- NaAuRe2O8 (I-4): PET-OMAD-S (machine-learned potential) volume 13.7 Å^3/atom